*CH4 → *CH3 + *H over Rh(100); RPBE//rev-vdW-DF2; apparent activation energy relative to the gas-phase reactant 0.87 eV